Computed values

Within HSE06, Cs2BaI4 in C2/m, No. 12 is found to have a formation energy of -1.9 eV/atom.
CuAg3In4Te8 in R3m was studied in PBEsol, where its formation energy equals -0.2 eV/atom.
La2PdAgGe2 in P-6m2 was studied in HSE06 (remark: doubtful: it includes the strain energy of another functional's geometry), where its formation energy equals -0.9 eV/atom.
Within HSE06, Cd3HgSe3S in Amm2, No. 38 is found to have a formation energy of -0.6 eV/atom.
WMoSSe3 in Pm, No. 6 was studied in r2SCAN (remark: doubtful: it includes the strain energy of another functional's geometry), where its formation energy equals -0.8 eV/atom.
Within r2SCAN+SOC, Zr2PdGa in P4/mmm, No. 123 is found to have a formation energy of -0.6 eV/atom.
Zr3O in R-3c was studied in r2SCAN, where its formation energy equals -1.6 eV/atom.
Within PBEsol, Tl2VClF5 in I4mm, No. 107 is found to have a formation energy of -2.2 eV/atom.
Zr3Ti2NbNi9 in Cm, No. 8 was studied in PBEsol, where its formation energy equals -0.3 eV/atom.
Within PBEsol, V5Cr6MoGe4 in C2, No. 5 is found to have a formation energy of -0.3 eV/atom.
Li2MgIn in Fm-3m, No. 225 was studied in PET-OMAD-S (machine-learned potential), where its formation energy equals -0.3 eV/atom.
Within PBEsol, La6Ru6ZnCd2 in Immm, No. 71 is found to have a formation energy of -0.2 eV/atom.
Co4PdPt4Ni4 in I4/m, No. 87 was studied in r2SCAN (remark: doubtful: it includes the strain energy of another functional's geometry), where its formation energy equals -0.1 eV/atom.
Ag6NiRh2Au3 in Cmmm was studied in PBEsol, where its formation energy equals 0.1 eV/atom.
Within vdW-DF-cx, MgAs2 in Pna21 (remark: doubtful: it includes the strain energy of another functional's geometry) is found to have a formation energy of -0.2 eV/atom.
Within r2SCAN+D3(BJ), K4Ag3AuC8 in Fmmm (remark: doubtful: it includes the strain energy of another functional's geometry) is found to have a formation energy of 0.3 eV/atom.